Computed values

Formula, System, Method, Remark, Result
Pb on AlGaAs2(110), -, DFT (r2SCAN), -, specific interfacial energy 0.62 J/m^2
HfSSe/MoSe2 van der Waals heterostructure, -, r2SCAN+rVV10 with HSE06 band edges, -, conduction band offset ΔEc (positive if lower in MoSe2) -0.939 eV
interface between Pd2Ga and AlSb(001), -, DFT (r2SCAN), -, specific interfacial energy 0.31 J/m^2
trigonal Rb2PtC2(10-10) with a tetragonal HfSiS(001) overlayer, -, r2SCAN+rVV10, -, shortest film–substrate distance 3.22 angstrom; interface dipole 2.87 eV
hexagonal Na3As(10-11) with an aragonite-type LaBO3(101) overlayer, -, r2SCAN+rVV10, -, interfacial work of separation 0.88 J/m^2; shortest film–substrate distance 2.22 angstrom; interface dipole 0.42 eV
α-CdP2(100) with a hexagonal Tc(10-10) overlayer, -, r2SCAN+rVV10, this method failed a lab check: work of separation, interfacial work of separation 2.29 J/m^2
cubic SiGe(110) with a hexagonal SrAgP(10-10) overlayer, -, r2SCAN+rVV10 with HSE06 band edges, -, valence band offset ΔEv (positive if lower in SiGe) 0.13 eV; conduction band offset ΔEc (positive if lower in SiGe) 0.07 eV
trigonal PtSe2(0001) with a NiAs-type RhTe(10-10) overlayer, -, r2SCAN+rVV10, -, interfacial work of separation 0.31 J/m^2; shortest film–substrate distance 3.22 angstrom; work function difference (RhTe minus PtSe2) -0.13 eV
substitutional Al on the Si site at the Ti(0001)/4H-SiC(0001) interface, impurity sheet density 3.05×10¹⁴ cm⁻², hybrid DFT (HSE06), the reference site may not be converged; a lone dopant may differ; an idealized interface; the same calculation in r2SCAN failed its lab check on Si and Ge, energy change on moving the dopant from bulk 4H-SiC to the interface -1.22 eV
"interface between PdSi and Si(100), with Te segregation", -, DFT (r2SCAN), -, specific interfacial energy 1.07 J/m^2
rhombohedral ZnTiO3(0001) with a cubic ThN(100) overlayer, -, r2SCAN+rVV10, this method failed a lab check: work of separation, interfacial work of separation 2.01 J/m^2
TcTi on HfO2, -, r2SCAN with HSE06 band edges, a learned potential made the glass; doubtful, EF − Ev at the interface 4.017 eV
orthorhombic SrSi6N8(100) with a tetragonal MoSi2(001) overlayer, -, r2SCAN+rVV10, this method failed a lab check: work of separation, interfacial work of separation 2.22 J/m^2
crystalline NbTaN2 on amorphous HfSiO4 with 7 O/nm² between them, -, DFT (r2SCAN), a learned potential made the glass; this method failed its lab check, metal gate effective work function 5.718 eV
"largely disordered AlMg on HfSiO4, interfacial oxygen 7 nm⁻²", -, r2SCAN with HSE06 band edges, a learned potential made the glass; doubtful, EF − Ev at the interface 5.038 eV
cubic LiZn(111)/ferroelectric orthorhombic ZrO2(100) stack, -, r2SCAN+rVV10 with HSE06 band edges, this method failed a lab check: a barrier's change between two metals on one substrate, Ec − EF at the interface 0.95 eV; EF − Ev at the interface 4.55 eV
tetragonal NdOBr(001) with a cubic VN(100) overlayer, -, r2SCAN+rVV10, this method failed a lab check: work of separation, interfacial work of separation 0.41 J/m^2
hexagonal Ti5Si3(10-11)/rhombohedral CuRhO2(10-14) stack, -, r2SCAN+rVV10 with HSE06 band edges, this method failed a lab check: a barrier's change between two metals on one substrate, Ec − EF at the interface 0.77 eV; EF − Ev at the interface 1.52 eV
Au(111) on anatase-structured TiO2(101), -, r2SCAN+rVV10, -, interface spacing 2.33 angstrom
Nb(110) on VB(111) (CrB structure), -, r2SCAN+rVV10, -, interface spacing 1.74 angstrom
orthorhombic BaTiO3(100) with a cubic NiMnSb(100) overlayer, -, r2SCAN+rVV10, this method failed a lab check: work of separation, interfacial work of separation 2.28 J/m^2
P-4m2 Si3Ge(112) [diamond structure (110)] on I-42d CuAlSe2(110), -, r2SCAN+rVV10, not checked against measurements, valence band offset ΔEv (positive if lower in CuAlSe2) 0.48 eV; conduction band offset ΔEc (positive if lower in CuAlSe2) -0.58 eV
"cubic InP(100) with a tetragonal CdGeAs2(100) overlayer, lattice match 2", -, hybrid DFT (HSE06), not checked against measurements, valence band offset ΔEv (positive if lower in InP) 0.48 eV; conduction band offset ΔEc (positive if lower in InP) -0.45 eV
crystalline PtTa on amorphous ZrO2 with 7 O/nm² between them, -, DFT (r2SCAN), a learned potential made the glass; this method failed its lab check, metal gate effective work function 4.355 eV